DFT-PBEsol run on Ru₃CaB₂ (P6/mmm) finished: magnetic moment = 0.00 μB per atom
G0W0 with the Wannier-Mott model (from r²SCAN) run on orthorhombic SnSrO₃ (Pnma) (remark: with the binding by the Wannier-Mott model) finished: calculated optical gap by G0W0 and the Bethe-Salpeter equation = 3.95 eV; vs measured: band gap = 4.27 eV (orthorhombic perovskite, indirect)